Computed values

cubic HoHg (100)/tetragonal BaSe3 (001)
functional: r²SCAN+rVV10
remark: this method failed a lab check: work of separation
work per unit area to separate the interface into two free surfaces: 3.62 J/m^2

cubic TiRu (111)/tetragonal WO3 (001)
functional: r²SCAN+rVV10
shortest nearest-neighbor distance across the interface: 1.99 angstrom
interfacial dipole energy: -2.62 eV

Y–Ge (001) interface
functional: r2SCAN
specific interfacial energy: -3.29 J/m^2

cubic CdS (110)/monoclinic Ba2ZnO3 (001), coincidence cell 3
functional: r²SCAN+rVV10
work per unit area to separate the interface into two free surfaces: 1.06 J/m^2
shortest nearest-neighbor distance across the interface: 2.15 angstrom
interfacial dipole energy: 1.33 eV

tetragonal TaO2 (100)/hexagonal CuAlO2 (11-20)
functional: r²SCAN+rVV10
shortest nearest-neighbor distance across the interface: 1.72 angstrom
interfacial dipole energy: 1.34 eV

orthorhombic Al4CO4 (010)/tetragonal SnO2 (101)
functional: r²SCAN+rVV10
work per unit area to separate the interface into two free surfaces: 2.14 J/m^2
shortest nearest-neighbor distance across the interface: 1.81 angstrom
interfacial dipole energy: -0.0199 eV

tetragonal LaSF (101)/monoclinic Li3TaO4 (010) heterojunction, coincidence cell 4
functional: r²SCAN+rVV10 with HSE06 band edges
valence band step from Li3TaO4 to LaSF: 1.60 eV
conduction band step from Li3TaO4 to LaSF: -2.20 eV

GaNbF6 in R-3
functional: r2SCAN
density ρ: 3.27 g/cm3
decomposition energy (negative if stable): 74 meV per atom
cohesive energy of the solid: 4.75 eV per atom

tetragonal CoPt (100)/rhombohedral MgAl2Se4 (0001)
functional: r²SCAN+rVV10
shortest nearest-neighbor distance across the interface: 2.49 angstrom
interfacial dipole energy: 0.834 eV

tetragonal TiAl3 (001)/cubic PbS (100)
functional: r²SCAN+rVV10 with HSE06 band edges
remark: this method failed a lab check: a barrier's change between two metals on one substrate
p-type Schottky barrier height: 0.373 eV

Ti3Sn on amorphous HfO2
functional: r2SCAN
remark: a learned potential made the glass
work function of the metal surface exposed by separating the interface: 3.60 eV
rigid work of separation: 2.54 J/m^2

SrHfO3 (001)/Pt (001) interface
functional: r²SCAN+rVV10 with HSE06 band edges
n-type Schottky barrier height: 2.67 eV

P-3m1 Ti2O(10-10) on Ccce AuSn4(010)
functional: r²SCAN+rVV10
work per unit area to separate the interface into two free surfaces: 2.91 J/m^2
shortest nearest-neighbor distance across the interface: 2.53 angstrom
work function difference (Ti2O minus AuSn4): -0.609 eV

Fd-3m YIr2(100) on Pnma Sb2S3(100)
functional: r²SCAN+rVV10 with HSE06 band edges
remark: this method failed a lab check: a barrier's change between two metals on one substrate
n-type Schottky barrier height: 0.983 eV
p-type Schottky barrier height: 0.802 eV

In0.4375Ga0.5625Sb/In0.75Al0.125Ga0.125As0.75Sb0.25 on In0.25Al0.75Sb(001)
functional: HSE06 with spin–orbit coupling
conduction band step from In0.4375Ga0.5625Sb to In0.75Al0.125Ga0.125As0.75Sb0.25: -0.500 eV
valence band step from In0.75Al0.125Ga0.125As0.75Sb0.25 to In0.4375Ga0.5625Sb: 0.324 eV
theoretical band gap of In0.4375Ga0.5625Sb: 0.256 eV
theoretical band gap of In0.75Al0.125Ga0.125As0.75Sb0.25: 0.0811 eV

rhombohedral GeSb2Te4 (0001)/monoclinic TaON (100) heterojunction
functional: r²SCAN+rVV10 with HSE06 band edges
valence band step from TaON to GeSb2Te4: 2.73 eV
conduction band step from TaON to GeSb2Te4: -0.120 eV

CaWO4 (001)/In (101) interface
functional: r²SCAN+rVV10
interlayer distance at the interface: 2.81 angstrom

tetragonal InGaP2 (100) [zincblende (110)]/orthorhombic CaSnO3 (001)
functional: r²SCAN+rVV10
work per unit area to separate the interface into two free surfaces: 1.41 J/m^2
shortest nearest-neighbor distance across the interface: 1.89 angstrom
interfacial dipole energy: 0.689 eV

2D heterostructure AlOCl/MoS2
functional: r²SCAN+rVV10
adhesion energy: 13.2 meV/Å²
van der Waals gap: 3.38 angstrom
interface dipole potential step: -0.0808 eV

cubic TaC (100)/tetragonal Ga2AsP (100) [zincblende (110)], coincidence cell 3
functional: r²SCAN+rVV10
shortest nearest-neighbor distance across the interface: 2.24 angstrom
interfacial dipole energy: -1.12 eV

tetragonal SrGa4 (112)/monoclinic CuAl (001)
functional: r²SCAN+rVV10
work per unit area to separate the interface into two free surfaces: 1.99 J/m^2
shortest nearest-neighbor distance across the interface: 2.35 angstrom
work function difference (SrGa4 minus CuAl): -0.655 eV

trigonal HfS2 (0001)/monoclinic MnPS3 (001) heterojunction
functional: r²SCAN+rVV10 with HSE06 band edges
valence band step from MnPS3 to HfS2: 0.186 eV
conduction band step from MnPS3 to HfS2: -0.955 eV

cubic NaCl (100)/tetragonal BaMoO4 (001)
functional: r²SCAN+rVV10
work per unit area to separate the interface into two free surfaces: 0.597 J/m^2
shortest nearest-neighbor distance across the interface: 2.30 angstrom
interfacial dipole energy: -0.281 eV

C2/c SrGeO3(10-1) on C2/c Ta2O5(111)
functional: r²SCAN+rVV10 with HSE06 band edges
valence band step from Ta2O5 to SrGeO3: -0.597 eV
conduction band step from Ta2O5 to SrGeO3: -0.0151 eV

F-43m GaAs(111)B on P-3m1 La2O3(0001)
functional: r²SCAN+rVV10
work per unit area to separate the interface into two free surfaces: 0.943 J/m^2
shortest nearest-neighbor distance across the interface: 1.82 angstrom
interfacial dipole energy: 0.998 eV

In0.875Ga0.125P/InAs0.25P0.75 heterostructure on InP(001)
functional: HSE06 with spin–orbit coupling
conduction band step from In0.875Ga0.125P to InAs0.25P0.75: -0.127 eV
valence band step from InAs0.25P0.75 to In0.875Ga0.125P: -0.125 eV
theoretical band gap of In0.875Ga0.125P: 1.35 eV
theoretical band gap of InAs0.25P0.75: 1.09 eV

cubic ZnSe (110)/tetragonal AgGaS2 (101)
functional: r²SCAN+rVV10
work per unit area to separate the interface into two free surfaces: 0.398 J/m^2
shortest nearest-neighbor distance across the interface: 2.37 angstrom
interfacial dipole energy: 0.180 eV

Fm-3m Pt(100) on Pm-3m SrZrO3(100)
functional: r²SCAN+rVV10 with HSE06 band edges
remark: this method failed a lab check: a barrier's change between two metals on one substrate
n-type Schottky barrier height: 2.76 eV
p-type Schottky barrier height: 2.09 eV

P6/mmm ZrB2(10-11) on I-42d AgGaTe2(110)
functional: r²SCAN+rVV10 with HSE06 band edges
remark: this method failed a lab check: a barrier's change between two metals on one substrate
n-type Schottky barrier height: 0.237 eV
p-type Schottky barrier height: 0.821 eV

ZnS0.1875Se0.8125/ZnSe heterostructure on GaAs(001)
functional: HSE06 with spin–orbit coupling
conduction band step from ZnS0.1875Se0.8125 to ZnSe: -0.0124 eV
valence band step from ZnSe to ZnS0.1875Se0.8125: -0.0680 eV
theoretical band gap of ZnS0.1875Se0.8125: 2.40 eV
theoretical band gap of ZnSe: 2.32 eV

Pm-3m RuAl(100) on I-42d AgGaS2(101)
functional: r²SCAN+rVV10 with HSE06 band edges
remark: this method failed a lab check: a barrier's change between two metals on one substrate
n-type Schottky barrier height: 1.10 eV
p-type Schottky barrier height: 1.17 eV

Ta–InAlAs2 (110) interface
functional: r2SCAN
specific interfacial energy: 0.559 J/m^2